Lu2InGaO6 [P-6m2] | DFT (PBE) | lowest ω<sub>opt</sub>(Γ) (< 0 if imaginary): -55.94 cm^-1 | orientationally averaged electronic relative permittivity ε<sub>r</sub>,∞: 4.221
orthorhombic CTiO<sub>4</sub> [Cmmm] | SCAN | lowest ω<sub>opt</sub>(Γ) (< 0 if imaginary): -814.1 cm^-1
hexagonal germanium dioxide (GeO<sub>2</sub>) [P6<sub>4</sub>22], on the lattice of TiO2 | DFT (PBEsol) | lowest ω<sub>opt</sub>(Γ) (< 0 if imaginary): 89.45 cm^-1
rhombohedral cadmium chloride (CdCl<sub>2</sub>) [R-3m], +1.5% uniaxial strain along [1-100], other dimensions held | DFT (LDA) | lowest ω<sub>opt</sub>(Γ) (< 0 if imaginary): 141.5 cm^-1
trigonal SnSi<sub>2</sub>Ge<sub>3</sub> [P3m1], +0.5% uniaxial strain along [0001] | GFN1-xTB (tight binding) | lowest ω<sub>opt</sub>(Γ) (< 0 if imaginary): 38.66 cm^-1
rhombohedral HfFe<sub>2</sub>PbO<sub>6</sub> [R3] | PET-OMat-S (machine-learned potential) | lowest ω<sub>opt</sub>(Γ) (< 0 if imaginary): 76.78 cm^-1
orthorhombic Ga<sub>3</sub>YN<sub>4</sub> [Cmmm] | DFT (PBE) | lowest ω<sub>opt</sub>(Γ) (< 0 if imaginary): -240.1 cm^-1
WMoS2Te2 [P-6m2], +1.5% shear strain between [11-20] and [0001] | PBE+D3(BJ) | lowest ω<sub>opt</sub>(Γ) (< 0 if imaginary): 29.41 cm^-1
trigonal Al<sub>3</sub>NP<sub>2</sub> [P3m1] | DFT (r2SCAN) | lowest ω<sub>opt</sub>(Γ) (< 0 if imaginary): 99.88 cm^-1
InAl2P2As [P3m1] | PET-MAD-S 1.6 (machine-learned potential) | lowest ω<sub>opt</sub>(Γ) (< 0 if imaginary): 56.84 cm^-1
monoclinic PtZrSe<sub>4</sub> [P2/m], +1.12% shear strain between [001] and [010] | SevenNet-0+D3(BJ) (machine-learned potential) | lowest ω<sub>opt</sub>(Γ) (< 0 if imaginary): -27.67 cm^-1
MoSSe, free-standing 2D crystal, +1% biaxial strain in its plane | SevenNet-0 (machine-learned potential) | lowest ω<sub>opt</sub>(Γ) (< 0 if imaginary): 149.4 cm^-1
tetragonal Ru<sub>2</sub>CeSi<sub>2</sub> [I4/mmm], -0.5% biaxial strain in the (001) plane | DFT (r2SCAN) | lowest ω<sub>opt</sub>(Γ) (< 0 if imaginary): 118.5 cm^-1
Lu2F3Cl3 [P-6m2] | DFT (PBEsol) | lowest ω<sub>opt</sub>(Γ) (< 0 if imaginary): -143.7 cm^-1
zirconium diselenide (ZrSe<sub>2</sub>), free-standing 2D crystal, -1.2% uniaxial strain along a shortest lattice vector | DFT (PBE) | lowest ω<sub>opt</sub>(Γ) (< 0 if imaginary): 92.85 cm^-1
alpha-yttrium trialuminide | DFT (r2SCAN) | lowest ω<sub>opt</sub>(Γ) (< 0 if imaginary): 131.3 cm^-1
Cs2FI [P4/mbm] | SevenNet-0 (machine-learned potential) | lowest ω<sub>opt</sub>(Γ) (< 0 if imaginary): 13.03 cm^-1
indium monoselenide (InSe), free-standing 2D crystal, +3% biaxial strain in its plane | PBE+D3(BJ) | lowest ω<sub>opt</sub>(Γ) (< 0 if imaginary): 35.66 cm^-1
cubic HfO2 [Fm-3m] | DFT (r2SCAN) | lowest ω<sub>opt</sub>(Γ) (< 0 if imaginary): 238.3 cm^-1 | orientationally averaged electronic relative permittivity ε<sub>r</sub>,∞: 4.912 | orientationally averaged refractive index in the long-wavelength limit: 2.216 | signed birefringence (n<sub>ε</sub> − n<sub>ω</sub>): 0.000 [experiment: HfO2 (phase not stated): electronic permittivity 4 (from refractive index squared), refractive index 1.95 (infrared)]
zinc-blende gallium nitride [F-43m], +0.5% uniaxial strain along [111] | GFN1-xTB (tight binding) | lowest ω<sub>opt</sub>(Γ) (< 0 if imaginary): 405.7 cm^-1
Ba2HfTiO6 [Fm-3m] | DFT (PBE) | lowest ω<sub>opt</sub>(Γ) (< 0 if imaginary): 114.3 cm^-1 | orientationally averaged electronic relative permittivity ε<sub>r</sub>,∞: 5.494 | orientationally averaged refractive index in the long-wavelength limit: 2.344 | signed birefringence (n<sub>ε</sub> − n<sub>ω</sub>): 0.000
cubic ordered Sn<sub>0.125</sub>Si<sub>0.375</sub>Ge<sub>0.5</sub> [P-43m], +2% biaxial strain in the (001) plane, other dimensions held | DFT (PBEsol) | lowest ω<sub>opt</sub>(Γ) (< 0 if imaginary): 72.90 cm^-1
cubic Rh<sub>2</sub>Sr [Fd-3m] | PET-MAD-S 1.6 (machine-learned potential) | lowest ω<sub>opt</sub>(Γ) (< 0 if imaginary): 74.26 cm^-1
tetragonal NiCoSi<sub>4</sub> [P4/mmm], -1% biaxial strain in the (001) plane | DFT (PBEsol) | lowest ω<sub>opt</sub>(Γ) (< 0 if imaginary): 190.7 cm^-1
orthorhombic NbW<sub>2</sub>TiSi<sub>4</sub> [Pmm2] | PET-MAD-S 1.6 (machine-learned potential) (remark: doubtful: it relaxed to a cell whose proportions differ from the given one's by over 8%) | lowest ω<sub>opt</sub>(Γ) (< 0 if imaginary): 112.2 cm^-1
WVO4 [Cmmm] | MACE-MPA-0 (machine-learned potential) (remark: doubtful: it relaxed to a cell whose proportions differ from the given one's by over 8%) | lowest ω<sub>opt</sub>(Γ) (< 0 if imaginary): 134.4 cm^-1
tetragonal BiNi<sub>2</sub>LaSi [I4mm] | PET-OMat-S (machine-learned potential) | lowest ω<sub>opt</sub>(Γ) (< 0 if imaginary): -35.42 cm^-1
zinc-blende indium arsenide [F-43m], -0.8% biaxial strain in the (001) plane | r²SCAN+D3(BJ) | lowest ω<sub>opt</sub>(Γ) (< 0 if imaginary): 215.8 cm^-1
PbMg2SeTe2 [Cm], on the lattice of PbCd2SeTe2 | DFT (r2SCAN) | lowest ω<sub>opt</sub>(Γ) (< 0 if imaginary): 17.65 cm^-1 | orientationally averaged electronic relative permittivity ε<sub>r</sub>,∞: 6.185 | orientationally averaged refractive index in the long-wavelength limit: 2.487
trigonal Al<sub>2</sub>NP [P3m1], at 20 GPa | DFT (PBE) | lowest ω<sub>opt</sub>(Γ) (< 0 if imaginary): 27.45 cm^-1
rhombohedral ordered Sc<sub>0.5</sub>In<sub>0.5</sub>N [R-3m], -2% biaxial strain in the (10-10) plane | MACE-MPA-0 (machine-learned potential) | lowest ω<sub>opt</sub>(Γ) (< 0 if imaginary): 103.1 cm^-1
monoclinic ordered Ge<sub>0.25</sub>Si<sub>0.75</sub> [P2/m], +1% uniaxial strain along [100] | GFN1-xTB (tight binding) | lowest ω<sub>opt</sub>(Γ) (< 0 if imaginary): 68.65 cm^-1